r2SCAN gives the (10-14) surface of Ti3W4C7 (space group R-3m) a work function of 4.09 eV.

HSE06 gives TiSi39C40 (space group Cm, #8) a density of 3.26 g/cm³ and an energy above competing phases of 30 meV/atom.

r2SCAN gives Zn5As2S10 (space group C222, #21) a computed band gap of 1.44 eV.

Boltzmann equation in r2SCAN gives GaSbO4 (space group Cmmm, #65) (temperature: 300) a mean lattice thermal conductivity at 300 K by the Boltzmann equation in r2SCAN of 32.98 W/(m K), a lattice thermal conductivity in its worst direction at 300 K by the Boltzmann equation in r2SCAN of 18.77 W/(m K), a ratio of the best direction's lattice thermal conductivity to the worst's at 300 K by the Boltzmann equation in r2SCAN of 2.37, a mean width of the phonons, as a share of their frequency, at 300 K by the Boltzmann equation in r2SCAN of 0.92 % and a share of the lattice thermal conductivity that is tunnelling between modes at 300 K by the Boltzmann equation in r2SCAN of 0.72 %.

HSE06 gives NaDy2TaO6 (sodium dysprosium tantalum oxide) (space group R3, #146) (remark: 4f levels left out) a computed band gap of 5.55 eV.

r2SCAN+rVV10 gives BeSiS3 (space group I-42d, #122) a density of 2.48 g/cm³, an energy above competing phases of 42 meV/atom and a cohesive energy of 4.49 eV/atom.

r2SCAN+U gives the (1 1 3) surface plane of SrSmFeO4 (strontium samarium iron oxide) (space group Aem2, #39) a surface energy of 1.26 J/m².

PBEsol gives Cs2LiCu5Se6 (cesium lithium copper selenide) (space group P42/nnm, #134) (wavelength: 555, thickness: 200) a yellowness b* of -12, a chroma C* of 23, a share of sunlight that a flat surface absorbs of 64 %, a transmittance of daylight through a film 200 nm thick of 11 %, a width of the hyperbolic range of photon energy of 0.00 eV and a contrast of the reflectance between polarisations at 555 nm of 0 points.